Simulation summary

[DFT-HSE06] CaNbO8VZr [I-4m2, no. 119] (remark: doubtful: it includes the strain energy of another functional's geometry): mixing enthalpy with respect to I-4m2 CaZrV2O8 and I-4m2 CaZrNb2O8 = -14.90 meV per atom